1. monoclinic C3 O2 Ti6 (space group C2/m, No. 12): r2SCAN meta-GGA calculated band gap Eg 0.00 eV
2. rhombohedral Ca1 Mn1 Se2 (space group R3̄m, No. 166): HSE06 hybrid DFT calculated band gap Eg 2.81 eV
3. monoclinic KC₃O₅N₄H (space group P2₁/c, No. 14): r2SCAN meta-GGA calculated band gap Eg 1.85 eV
4. triclinic Bi1 Li2 S3 (space group P1̄, No. 2): r2SCAN meta-GGA calculated band gap Eg 1.61 eV